Crystal  Symmetry  Functional  Result
tetragonal Sc₂YZr₂  P4/mbm, No. 127  r2SCAN meta-GGA  magnetic moment 0.00 μB/atom
ScTaNi2Sn2  R3m  r2SCAN meta-GGA  C11 242 GPa; C12 80.8 GPa; C13 79.7 GPa; C33 227 GPa; C44 84.8 GPa; C14 5.4 GPa
VCrCoSi  F-43m  r2SCAN meta-GGA  cell volume per atom 11.2 Å^3/atom
hexagonal Cs₂Mo₃O₁₂Te  P6₃, No. 173  r2SCAN meta-GGA  shear elastic modulus 23.2 GPa; Young's modulus E 59.9 GPa; Poisson's ratio (μ) 0.29; ρ 4.94 g/cm3; hydrostatic bulk modulus 42.6 GPa; universal anisotropy index (5G_V/G_R + K_V/K_R − 6) 1.0
tetragonal CuPt₄Zn₅  P4/mmm, No. 123  r2SCAN meta-GGA  average Bader charge of Pt -0.68 e; average Bader charge of Cu -0.15 e; average Bader charge of Zn 0.58 e
tetragonal BiSbTi₄  I4mm, No. 107  r2SCAN meta-GGA  average Bader charge of Ti 0.85 e; average Bader charge of Bi -1.63 e; average Bader charge of Sb -1.77 e
triclinic RbS₄Tl  P1, No. 1  r²SCAN+rVV10  average Bader charge of Rb 0.83 e; average Bader charge of Tl 0.58 e; average Bader charge of S -0.35 e
orthorhombic CuIrO₄Zn  Imma, No. 74  HSE06 hybrid DFT  calculated E_g (direct) 1.36 eV
monoclinic B₅Ca₂Fe₃  C2, No. 5  r2SCAN meta-GGA  average Bader charge of Ca 1.36 e; average Bader charge of Fe 0.04 e; average Bader charge of B -0.57 e
tetragonal Au₃Ga₄InLa₂  P-4m2, No. 115  r2SCAN meta-GGA  C11 153 GPa; C12 45.7 GPa; C13 78.7 GPa; C33 133 GPa; C44 47.4 GPa; C66 32.8 GPa
monoclinic Ca₅O₆Sr  C2/m, No. 12  r2SCAN meta-GGA  bulk modulus B_0 112 GPa
rhombohedral Ag₂AuBa  R3m, No. 160  r2SCAN meta-GGA  CIELAB lightness L* 79; CIELAB a* (+ red, − green) -1; b* (CIELAB color) 10; C*_ab 10